First-principles data

Task: estimate the rev-vdW-DF2 result for the reaction Ir(EtCp)(cod)* + O* → Ir(cyclo[CCH2CH2CHCHCH2CH2CH])(EtCp)* + OH* on Ir(100) (cod: 1,5-cyclooctadiene) (remark: this method missed its lab check; a lower minimum lies just before the saddle).
Answer: reaction barrier referenced to the separately adsorbed reactants 1.83 eV